First-principles data

When a surface O atom (bonded to H and Hf, and to Al of the adsorbate; 0.4 Å above the adsorbate-free surface's top heavy atom) beside intact adsorbed AlHMe2 on hydroxylated monoclinic HfO2(-111), with 2.3 terminal OH and 2.3 bridging OH per nm² (coverage 0.76 per nm²) is calculated with r2SCAN+rVV10 (remark: a bond of the surface opens), the O-H bond distance is 0.96 Å, the O-Hf bond distance is 2.13 Å and the O(surface)-Al(adsorbate) bond distance is 1.86 Å.